Simulation summary

Crystal; Space group; Method; Density of states within about 0.2 eV of the Fermi level [states/eV per atom]
Rb2TcBr2I4; C2/m; PBEsol; 1.209